BiSr3O6 (space group R-3, No. 148) | r²SCAN | quadrupole coupling size (O): 3.84 MHz | highest NQR line (O): 1.10 MHz
Al2NiHo (space group Cmcm, No. 63) | r²SCAN | formation energy: -0.69 eV per atom
Pt2FrS3 (space group R-3m, No. 166) | r2SCAN+rVV10 | mean Bader basin volume (Fr): 40.9 Å³ | mean Bader basin volume (Pt): 19.3 Å³ | mean Bader basin volume (S): 24.3 Å³
Pt2Pd8Ge (space group C2/m, No. 12) | r²SCAN | field gradient Vzz (Ge): -1.69 ×10²¹ V/m² | field gradient's asymmetry (Ge): 0.75 | quadrupole coupling size (Ge): 8.01 MHz | highest NQR line (Ge): 1.27 MHz